First-principles data

Compound  Symmetry  Case  Method  Remark  Result
hexagonal ordered NbS0.5Se1.5  P-6m2  -  GFN1-xTB (tight binding)  -  density of states within about 0.4 eV of the Fermi energy 1.129 states/eV per atom
tetragonal TaMo2C2  P4/mbm  -  LDA  -  density of states within about 0.4 eV of the Fermi energy 0.588 states/eV per atom
tetragonal SrCuSi3  I4mm  Si-site Ge (Ge_Si) (5-fold site), 1 out of 27  HSE06  -  density of states within about 0.4 eV of the Fermi energy 0.185 states/eV per atom
cubic Fe2Al3Si  Fd-3m  Al-site Tl (Tl_Al), 1 out of 12  MS-B86bl  -  density of states within about 0.4 eV of the Fermi energy 0.534 states/eV per atom
tetragonal YGa5Al  P4/mmm  Y-site Ca (Ca_Y), Ca doping level: 16.7%  HSE06  doubtful: the k-mesh, or the interpolation on it, may be too coarse  density of states within about 0.4 eV of the Fermi energy 0.301 states/eV per atom
hexagonal Mg3Rh2PdIn3  P-62m  neutral In vacancy (V_In), calculated in a cell of 27 atoms  PBEsol  -  density of states within about 0.4 eV of the Fermi energy 0.464 states/eV per atom
trigonal La3RhIn3Sn2  P31m  -  r2SCAN+SOC  -  density of states within about 0.4 eV of the Fermi energy 0.424 states/eV per atom
tetragonal LaRh2P2  P4/nmm  neutral Rh vacancy (V_Rh) (5-fold site), calculated in a cell of 40 atoms  HSE06  -  density of states within about 0.4 eV of the Fermi energy 0.388 states/eV per atom
tetragonal LaPd4Se2  P4_2/mnm  Se-site Te (Te_Se), 1 out of 8  TM  -  density of states within about 0.4 eV of the Fermi energy 0.489 states/eV per atom
orthorhombic LaZn5Ga2  Immm  Ga-site Al (Al_Ga), 1 out of 8  r2SCAN+D3(BJ)-ATM  -  density of states within about 0.4 eV of the Fermi energy 0.267 states/eV per atom
cubic Ni6In2N  Fm-3m  -  SOGGA  -  density of states within about 0.4 eV of the Fermi energy 0.618 states/eV per atom
NaIn3  Pm-3m  neutral O interstitial, 32-atom cell  BEEF-vdW  -  density of states within about 0.4 eV of the Fermi energy 0.399 states/eV per atom
monoclinic Ti6O  C2/m  O-site P (P_O), 1 out of 4  OFR2  -  density of states within about 0.4 eV of the Fermi energy 0.888 states/eV per atom
tetragonal Hf4NbC4  I4/m  -  HSE06  -  density of states within about 0.4 eV of the Fermi energy 0.325 states/eV per atom
monoclinic In5Te6  C2/m  neutral Te vacancy (V_Te) (site 2 of 2), calculated in a cell of 33 atoms  r2SCAN+SOC  -  density of states within about 0.4 eV of the Fermi energy 0.282 states/eV per atom
orthorhombic TiMnGe  Ima2  -  PBEsol  -  density of states within about 0.4 eV of the Fermi energy 0.756 states/eV per atom; DOS spin polarization near E_F -31.88 %; highest spin moment of any atom 1.964 Bohr magnetons